| compound | symmetry | case | functional | remark | shortest interatomic contact [angstrom] |
|---|---|---|---|---|---|
| Ga₂Al₂PSb₃ | Cm | - | HSE06 | - | 2.389 |
| LiGaSi₂O₆ clinopyroxene | C2/c | - | HSE06 | - | 1.596 |
| LaRhSi₂ | P2₁/m | - | r2SCAN | - | 2.366 |
| Ge2Si5C | Cm | (010) surface, 5.5 Å film | r2SCAN | doubtful: the cells may differ in a second way, such as a distortion that only some of them made, so their differences needn't come from the stated change | 1.850 |
| NaNiO2 | P21/c | - | r2SCAN | - | 1.902 |
| GaAlS₂Se | Cm | - | HSE06 | - | 2.180 |
| NiAgSe₃ | C2/m | - | r2SCAN | - | 2.382 |
| GaAlPSb | P2/m | - | r2SCAN | - | 2.343 |
| Sc6BiSe3 | P21/m | - | PBEsol | - | 2.571 |
| BaSn₂O₃ | C2/c | - | HSE06 | - | 2.042 |
| Cs2SrSn2Se4 | C2/m | - | HSE06 | - | 2.625 |
| TiTa₂Nb₂ | C2/m | - | r2SCAN | - | 2.799 |
| PbSbO₂I | P2₁/m | - | PBEsol | - | 2.008 |
| BaPdO₃ | C2/m | - | HSE06 | - | 1.988 |
| MgHgO2 | C2/c | - | HSE06 | - | 1.991 |
| monoclinic wolframite-type CuWO₄ | - | - | HSE06 | not the ground state | 1.764 |
| Fe₂PtNi₄ | Cm | - | r2SCAN | - | 2.444 |
| CsRb₂LaF₆ | C2/m | - | HSE06 | - | 2.328 |
| Rh₂CuAl₈ | C2/m | - | r2SCAN | - | 2.468 |
| Ca₂C₂At | C2/c | - | r2SCAN | - | 1.286 |
| Mg₂Cd₃Se₂Te₃ | Cm | - | HSE06 | - | 2.597 |
| V₂Se₃ | P2₁/m | - | PBEsol | - | 2.363 |
| Au₅Cu₂ | C2/c | - | r2SCAN | - | 2.681 |
| NbW₂Mo₈ | C2/m | - | r2SCAN | - | 2.705 |